Simulation summary

- ReZn (space group P$\bar{6}$m2): r²SCAN ω$_{log}$ (r2SCAN) 14.7 meV, London magnetic penetration depth of the defect-free crystal from r2SCAN 58 nm, clean-limit coherence length (r2SCAN) 62 nm, Fermi-surface variation of the superconducting energy gap Δ calculated with r2SCAN 73 %, λ⟨ω²⟩ (r2SCAN) 203 meV²